We ran a mean-field microkinetic model on r2SCAN+rVV10//rev-vdW-DF2 (worse than guessing on published processes) on thermal-mode ALD of CoSi, step 1 Co(CH$_2$CHCH$_2$)(CO)$_3$, step 2 SiH$_3$CH$_3$, on the CoSi(100) growth surface with both Co and Si in the terminating layer (doses: 10 Pa for 2 s then 100 Pa for 10 s, with 5 s purges) (remark: this model missed its lab check; growth from the precursor alone may be false; the model has no sink for the precursor's carbon, so any that stays limits growth; the slab's lower magnetic state isn't used; unlimited, CVD-like growth from an endless supply of gas, off the film's composition, with solid SiC favoured) and found that its net Co growth per cycle (400 °C) is 0.21 atoms/nm² and its net Si growth per cycle (400 °C) is 0.42 atoms/nm².

When thermal ALD of CoSi2 on Si-terminated CoSi2(111) from Co(EtCp)2, then SiH3CH3 (doses: 10 Pa for 2 s then 100 Pa for 10 s, with 5 s purges) is calculated with a mean-field microkinetic model on optB88-vdW//rev-vdW-DF2 (worse than guessing on published processes) (remark: this model missed its lab check; growth from the precursor alone may be false; the model has no sink for the precursor's carbon, so any that stays limits growth; unlimited, CVD-like growth from an endless supply of gas, with solid C favoured; the precursor alone deposits more if its residues can form a compound), the net Co growth per cycle (400 °C) is 0.71 atoms/nm² and the net Si growth per cycle (400 °C) is 1.4 atoms/nm².